* (001)-oriented monoclinic ordered W₀.₅Mo₀.₅ surface in P2₁/m, #11, 15.6 Å thin film: LDA work function φ 4.46 eV